Simulation summary

Task: estimate the r²SCAN+rVV10 result for a surface Zr atom (bonded to 6 O and H; 1.1 Å below the adsorbate-free surface's top heavy atom) beside intact adsorbed SiH3(NiPr2) on bare, unpassivated (-111) surface of the monoclinic polymorph of ZrO₂ (surface concentration Γ = 0.75 nm⁻²).
Answer: shortest Zr–O bond 2.06 Å, maximum Zr–O bond length 2.26 Å and internuclear distance of the zirconium-hydrogen bond 2.18 Å